First-principles data

amorphous In-Ga-Zn oxide (In:Ga:Zn = 4:1:1), In atom (with a share of the trapped electrons; neighbours O at 2.15, 2.18, 2.24, 2.27 and 2.30 Å; nearest metal In at 2.86 Å; 3.89 Å from the defect) at interstitial H (charge -1; as a hydroxyl; nearest metals Zn at 2.4 Å, In at 2.6 Å, In at 2.7 Å, In at 3.0 Å and In at 3.3 Å) by r²SCAN (remark: a learned potential made the glass; metals trap two of the electrons, and in HSE06 such forms are almost never as stable as charge +1; includes a lasting rearrangement of the glass) -> defect-induced increase in the s-electron population of the atom's sphere 0.05